We ran DFT-r2SCAN on LiSc2Ag in F-43m and found that its energy of formation is 0.1 eV/atom.
When PdSi3As4 in I-42m is calculated with DFT-r2SCAN, the net moment is 0.0 μB/atom.
We ran DFT-HSE06 on HgSn2Se3 in R3m and found that its calculated band gap is 0.5 eV.
When CdZnP4 in Pc is calculated with r2SCAN+rVV10, the energy of formation is -0.2 eV/atom.
We ran DFT-r2SCAN on TaPtGa in Cmcm and found that its shear modulus is 100 GPa and its Young's modulus is 262 GPa.
When Si5C6 in R-3c is calculated with DFT-HSE06, the volume is 10 Å³/atom.
When K5Au(CN)4 in R3m is calculated with r2SCAN+rVV10, the volume is 24 Å³/atom.
When the ThSn2N (103) surface in P4/nmm is calculated with DFT-r2SCAN, the surface energy is 0.7 J/m2.